Cu substituting for Si at the Σ19 (331)[1-10] symmetric tilt grain boundary in diamond-cubic Si, substituting on the most open Si site, charge 0, one solute atom per 0.97 nm² by r2SCAN meta-GGA (remark: not checked against measurements) → segregation energy ΔE_seg from a bulk Si substitutional site (negative if bound) -0.42 eV